{"compound": "an O vacancy near the interface of amorphous SiO2 on amorphous InGaZnO4", "system": "6.4 Å into the amorphous InGaZnO4 from interface 1, at a site bonded to 1 Ga + 1 In + 1 Zn", "method": "r2SCAN", "remark": "one site in one model; one charge is only metastable; the glass itself may hold the carrier; a nearby site is lower; a lower state of another sort isn't counted; a lower structure may be missing; the same calculation in HSE06 missed its lab check", "Et − Ev (+2/+1), a-InGaZnO4 [eV]": 2.09, "Et − Ev (+2/0), a-InGaZnO4 [eV]": 1.70}
{"compound": "V_O–H complex near the a-Al2O3/a-InGaZnO4 interface", "system": "5.1 Å into the a-Al2O3 from interface 2", "method": "HSE06", "remark": "one site in one model; a metastable level; the passivant doesn't stay bonded at the defect; this method missed its lab check", "Et − Ev (+2/+1), a-InGaZnO4 [eV]": 0.94}
{"compound": "vacant O site near the boundary between non-crystalline HfO2 and non-crystalline InGaZnO4", "system": "5.2 Å from interface 2 in a-InGaZnO4, coordinated by 1 Ga and 2 In", "method": "HISS", "remark": "one site in one model; a metastable level in HSE06; includes a wider rearrangement of the stack; not converged with the cell's size; the same calculation in HSE06 missed its lab check", "Et − Ev (+1/0), a-InGaZnO4 [eV]": 2.37}